Computed values

[r2SCAN] orthorhombic Ga1 In1 P1 Sb1 (space group Pmm2, #25), -2.4% isotropic strain within the (100) plane: strain energy per atom = 12.95 meV/atom, direction-averaged in-plane stress σ_ip (positive for tension) = -3.188 GPa
[r2SCAN] RbCa4AsO3 (space group P-6m2), -0.8% uniaxial strain along [0001]: strain energy per atom = 0.259 meV/atom, stress along the uniaxial loading direction (positive for tension) = -0.409 GPa